Computed values

We ran HSE06 on Al₈N₂P₄SbAs (space group No. 38) (ε_[001] = -0.75%, uniaxial) and found that its computed band gap is 0.0 eV.

When CrMn₂Pt (space group No. 225) is calculated with r2SCAN (remark: doubtful: the run may have ended in a false, metastable or unconverged electronic or spin state), the N(E) within ~0.2 eV of EF is 1.020 states/eV per atom, the Fermi velocity averaged over the Fermi surface is 1.859 10⁵ m/s, the spin polarization around the Fermi energy is 52.80 %, the Voigt–Reuss–Hill shear modulus is 51.14 GPa, the polycrystalline Young's modulus (Hill) is 136.5 GPa and the elastic stiffness c11 is 163.0 GPa.

When TiMoRu₂ (space group No. 123) (ε_biax = +1.6% in the (100) plane, all other strains zero) is calculated with AM05, the Fermi velocity averaged over the Fermi surface is 4.106 10⁵ m/s.

When Ti₂Nb₄Ni₉ (space group No. 8) is calculated with HSE06, the computed band gap is 0.0 eV.

When Ni9ZnBi2 (space group P4/mmm) (on the lattice of Ni9ZnSb2) is calculated with HSE06, the magnetization M is 0.2 Bohr magnetons per atom.

When SrFe₂Se₄ (space group No. 87) (+2.4% (001) biaxial strain) is calculated with PBEsol, the magnetization M is 0.2 Bohr magnetons per atom.

We ran HSE06 on 9R Li (space group R-3m) and found that its N(E) within ~0.2 eV of EF is 0.402 states/eV per atom, its Fermi velocity averaged over the Fermi surface is 9.390 10⁵ m/s and its E − E_bcc is -5.96 meV/atom.

When C₂H₇N₃O₂ (space group No. 2) (under an applied pressure of 2 GPa) is calculated with MS1, the harmonic mean of the directional hole effective masses is 3.113 m_0.

When C₆H₈Cl₄Hg₂N₂ (space group No. 2) is calculated with r2SCAN+D3(BJ), the harmonic mean of the directional hole effective masses is 1.358 m_0, the Voigt–Reuss–Hill shear modulus is 6.05 GPa, the polycrystalline Young's modulus (Hill) is 15.71 GPa and the VRH Poisson's ratio is 0.299.

We ran MS2 on Cs3NaTe4 (space group Immm) (remark: doubtful: it includes the strain energy of another functional's geometry) and found that its formation energy per atom is -0.9 eV per atom.

We ran SCAN on chalcopyrite CuBSe2 (space group I-42d) (at 3 GPa) and found that its harmonic mean of the directional hole effective masses is 0.401 m_0.

When InGa₅P₂As₄ (space group No. 156) is calculated with TPSSh, the computed direct band gap is 0.802 eV.